crystal	case	theory	remark	initial-state contribution to the O 1s binding energy shift from the average over O atoms in the defect-free film [eV]	initial-state O 1s core-level shift (CLS) from the same atom's binding energy in the pristine structure [eV]
low-density a-InGaZnO4 (ρ = 5.53 g/cm³)	O atom (bonded to 1 In and 2 Ga; 3.97 Å from the defect) at an O vacancy holding two H (charge 0; as two H on metals; the missing O was bonded to 1 In, 1 Ga and 1 Zn; nearest metals Zn at 2.6 Å, In at 2.6 Å, Ga at 2.7 Å, Zn at 2.9 Å and Zn at 3.2 Å)	DFT (r2SCAN)	not checked against measurements; a learned potential made the glass; with the core hole its sign may differ	0.35	0.16
amorphous phase of In-Ga-Zn-O with 1:1:2 cation stoichiometry	O atom (bonded to 1 In and 3 Zn; 3.09 Å from the defect) at an O vacancy holding two H (charge +2; as one H on metal and a hydroxyl; the missing O was bonded to 2 In and 2 Zn; nearest metals In at 2.0 Å, Zn at 2.5 Å, In at 2.8 Å, Zn at 3.1 Å and Zn at 3.5 Å)	DFT (r2SCAN)	not checked against measurements; a learned potential made the glass; without the cell's charged background, about 0.2 eV higher per unit of positive charge; with the core hole its sign may differ	0.51	0.49
amorphous phase of In-Ga-Zn-O with 4:1:1 cation stoichiometry	O atom (bonded to 2 In and 1 Ga; 1.52 Å from the defect) at interstitial H (charge -1; as a hydroxyl; nearest metals In at 2.6 Å, In at 2.6 Å, Zn at 2.7 Å, In at 2.8 Å and In at 2.8 Å)	DFT (r2SCAN)	not checked against measurements; a learned potential made the glass; metals trap two of the electrons, and in HSE06 such forms are almost never as stable as charge +1; without the cell's charged background, about 0.2 eV higher per unit of positive charge; with the core hole its sign may differ	0.01	0.05
amorphous phase of In-Ga-Zn-O with 5:1:3 cation stoichiometry	O atom (bonded to 1 In, 1 Ga and 2 Zn; 3.00 Å from the defect) at an O vacancy holding two H (charge +2; as one H on metal and a hydroxyl; the missing O was bonded to 2 In and 1 Zn; nearest metals In at 2.0 Å, In at 2.1 Å, Zn at 2.3 Å, In at 3.2 Å and Zn at 3.3 Å)	DFT (r2SCAN)	not checked against measurements; a learned potential made the glass; without the cell's charged background, about 0.2 eV higher per unit of positive charge; with the core hole its sign may differ	-0.22	0.09